{"formula": "CaLa2WO7", "sg": "P21/c", "xc": "r²SCAN+rVV10", "total magnetic moment per atom [μB per atom]": 0.00}